DFT results

According to rev-vdW-DF2, the band of the symmetric Si-C stretch of CH3 bonded to Si (mixed with the symmetric Si-O stretch of O bonded to two Si; one mode per cell) at the reacting site before the step O-SiMe3* + BCl3 → O-BCl2* + SiMe3Cl (earlier: SiMe3(NMe2) binds at O-H and loses NMe2 as HNMe2) on α-cristobalite SiO2(101) surface with 4.9 single silanol groups per nm² (1.6 nm² cell) has a mean length of the stretching bonds of 1.871 Å.
According to GGA-PBEsol, the band of the symmetric Ge-Cl stretch of Cl bonded to Ge (mixed with the Ge-Si stretch of Si bonded to Ge and three Si; motion of the slab's own bonds; one mode per cell) at the reacting site after the step GeCl4(g) → GeCl3* + Cl* (at two bonded surface atoms (bare Si and bare Si)) on H/Si(110) (H-capped everywhere but the reacting site) (1.3 nm² cell) (remark: the product may have lower forms) has a mean length of the stretching bonds of 2.164 Å.